one Y atom on a freestanding ML h-BN membrane with a single B-site vacancy (V_B) by HSE06+rVV10 on r2SCAN+rVV10 geometries (remark: not checked against measurements; leaving the opening costs more) -> barrier to pass through the sheet from where it lands 3.33 eV
gas-phase reaction Al(CH3)3 + SiCl(OSiH3)3 → Al(CH3)2Cl + Si(CH3)(OSiH3)3, second reactant: a molecular model of a chloride; surface modeled: silica by ωB97X-D3(BJ) -> Al-Cl distance (new bond in the first product) 2.11 Å, Al-Cl Mayer bond order (new bond in the first product) 1.14, Hirshfeld charge on the Al in the first product 0.58 e, Si-C distance (new bond in the second product) 1.84 Å, Si-C Mayer bond order (new bond in the second product) 1.22, Hirshfeld charge on the Si at the reaction site in the second product 0.57 e